We ran r²SCAN+rVV10 on CoCp2 adsorbed on bare Ir(111) (coverage 0.98 per nm², intact) (remark: partly dissociated, with a bond stretched by over 18%) and found that its shortest bond length between an Co atom of the adsorbate and an Ir atom of the surface is 2.48 Å, its shortest bond length between an C atom of the adsorbate and an Ir atom of the surface is 2.08 Å, its shortest bond length between an H atom of the adsorbate and an Ir atom of the surface is 1.84 Å, its largest Δr(Co–C) upon adsorption is 1.044 Å, its maximum change in C–C bond length upon adsorption is 0.104 Å and its largest Δr(C–H) upon adsorption is 0.101 Å.